First-principles data

Formula; Space group; Method; Bulk modulus [GPa]
CoNiSi₂; No. 4; r²SCAN; 229
Cs2AuIn6; I4/mmm; r2SCAN+rVV10; 21
Mg2Ti3Se8; P213; r²SCAN; 48
Gd₂RuO₆; No. 147; r²SCAN; 141
BeSiP₂; No. 33; r²SCAN; 99
Hf₃GaGe₃SiTe; No. 119; r2SCAN+rVV10; 72
FeIr2Zn2; I4/mmm; r²SCAN; 206
Zn₅In₄Ga₄S₁₇; No. 82; r2SCAN+rVV10; 49
VNi; No. 25; r²SCAN; 193
Li₂Mg₉HfW₄O₂₄; No. 146; r2SCAN+U; 148
HgZn15Ga2Al2S16Cl12; P-4; r2SCAN+rVV10; 31
Ni₃(O₂)₄; No. 148; r²SCAN; 145
L10 PdAu; P4/mmm; r²SCAN; 171
Y₃Al; No. 221; r²SCAN; 48
PtAuGaSi; No. 31; r²SCAN; 134
Chevrel-phase PrMo₆S₈; -; r²SCAN; 91
KBa₇Cu₄(AsO₄)₇(SO₄); No. 6; r2SCAN+U; 54
Pt₈CuAg₁₃Au₂; No. 8; r²SCAN; 155
NaTi3Ru2IrAlBi; I-4m2; r²SCAN; 85
Nb₁₄BeAl₆C₇; No. 176; r²SCAN; 183
SrCaO2; R-3m; r²SCAN; 104
NaNb₄W₂Bi; No. 129; r2SCAN+rVV10; 82
HfTe; No. 109; r2SCAN+rVV10; 114
Co₇Zn₄Si; No. 71; r²SCAN; 167
Na2Si4O9; P-1; r2SCAN+rVV10; 32
ScOF; No. 84; r2SCAN+rVV10; 133
Bi₂GaTiVO₉; No. 8; r2SCAN+rVV10; 87
Ba₃Zr₂S₇; No. 62; r2SCAN+rVV10; 51
ScCo₂As; No. 225; r²SCAN; 159
In2SbTe; P4/mmm; r2SCAN+rVV10; 55
Sn₂WO₅; No. 12; PBEsol; 32
GdCuCd₇Zn₇Te₈Se₈; No. 8; r2SCAN+rVV10; 48